[DFT-r2SCAN] Ni-on-Al substitutional defect at a CsCl-type NiAl Σ5 (210)[001] symmetric tilt CSL boundary, GB solute coverage = 1.36 atoms nm⁻² (remark: not checked against measurements): segregation energy relative to the equivalent site in bulk NiAl (negative if bound), most stable site = -0.33 eV